DFT results

Task: estimate the r²SCAN+rVV10 result for the point defect V_Zr (q = 0) in Hf2Zr2C3 [P-1, triclinic] (28-site supercell, all Δμ = 0 relative to the elemental phases).
Answer: formation energy E_f 5.80 eV

Q: What does N12 give for dihafnium sulfide (Hf2S) [P-3m1, trigonal]?
A: The computed electronic band gap is 0.00 eV.

Q: What does DFT-HSE06 give for the point defect Y_Hf in a sheet of Hf3S4Se2 (site fraction 1/12) (remark: doubtful)?
A: The substitution energy E_sub is 0.50 eV.

Task: estimate the HSEsol result for a freestanding sheet of ordered SnS0.5Se1.5 [R-3m, rhombohedral] (2-layer-thick film) (remark: doubtful: this k-mesh is coarse for a metal).
Answer: electron affinity χ 5.41 eV

Task: estimate the PBEsol+D3(BJ) result for a freestanding sheet of SnSSe [P2/m, monoclinic] (layer number N = 1).
Answer: ionization energy 6.20 eV

Q: What does DFT-PBEsol give for the point defect V_Cu (q = 0) in K3CuC4N4 [R3c, rhombohedral] (48-site supercell, all Δμ = 0 relative to the elemental phases)?
A: The formation energy E_f is 4.46 eV.

Task: estimate the rVV10 result for AuSb2S2 [P2_1/m, monoclinic].
Answer: lowest ω_opt(Γ) (< 0 if imaginary) 40.82 1/cm

Q: What does r²SCAN+SOC give for the point defect V_Mg (q = 0) in MgLa2Ge2 [P4/mbm, tetragonal] (30-site supercell, all Δμ = 0 relative to the elemental phases) (remark: doubtful: it includes the strain energy of another functional's geometry)?
A: The formation energy E_f is 1.58 eV.